Calculated properties

At the r²SCAN level, C on N's site next to O on N's site in β-Si3N4 (P63/m) (charge 0, on the N site with 3 Si at 1.73 to 1.74 Å and the N site with 3 Si at 1.73 Å) shows a Bader charge of N (mean over 3 atoms 3.6 Å from the defect's centre) of -2.31 e, a Bader charge of N (one atom 3.7 Å from the defect's centre) of -2.31 e, a Bader charge of N (mean over 2 atoms 4.0 Å from the defect's centre) of -2.31 e and a Bader charge of N (one atom 4.1 Å from the defect's centre) of -2.32 e.
At the r2SCAN on r2SCAN+rVV10 geometries level, an N atom (in C4H12NOSi; bonded to 2 C and Si; accepting an H bond from O) of the adsorbed product of the step O-SiH2(NEt2)* + N2O → O-SiH(NEt2)(OH)* + N2 (earlier: SiH2(NEt2)2 binds at O-H and loses NEt2 as HNEt2) on low-cristobalite SiO2 (101) facet terminated by single silanols at 4.9/nm² (adsorbed at an areal density of 0.61/nm²) (remark: the product may have lower forms) shows a Bader charge of N (ground state) of -1.54 e, a Bader charge of N (with the core hole, counting its charge) of -1.32 e and an adsorbate's gain of Bader electrons with the core hole (which overstates the charge transfer) of 0.11.
According to r2SCAN on r2SCAN+rVV10 geometries, a surface N atom (bonded to 2 H and Al, and to Al of the adsorbate; donating 2 H bonds to N; level with the adsorbate-free surface's top heavy atom) beside the adsorbed product of the step N-H* + AlMe2(OiPr) → N-AlMe(OiPr)* + CH4 on AlN (10-10) face with all top aluminum sites singly occupied by NH2 and all top nitrogen sites singly occupied by hydrogen (adsorbed at an areal density of 1.08/nm²) (remark: the product may have lower forms) has a Bader charge of N (ground state) of -1.74 e and a Bader charge of N (with the core hole, counting its charge) of -1.51 e.